Computed values

| Formula | Method | Distance to the nearest P atom (at the easiest hop's saddle) [Å] | Height above the clean surface's outermost atom (at the easiest hop's saddle) [Å] | Bader charge (at the easiest hop's saddle) [e] | Magnitude of its Hirshfeld spin moment (at the easiest hop's saddle) [μB] |
|---|---|---|---|---|---|
| a single In adatom on bare InP(110) | r²SCAN+rVV10 | 2.83 | 1.47 | 0.39 | 0.40 |